First-principles data

## YNi3Rh2 in P6/mmm
rSCAN results
remark: doubtful: the cell and its end members may not have kept one structure
energy of mixing from YNi5 and YRh5 in the P6/mmm structure: 17.16 meV/atom